Simulation summary

[r²SCAN] Nb₅HfN₆ in P6̄m2, hexagonal: DOS within ~0.4 eV of EF = 0.226 states/eV per atom
[PBEsol] WHfN₂ in C2/m, monoclinic: DOS within ~0.4 eV of EF = 0.322 states/eV per atom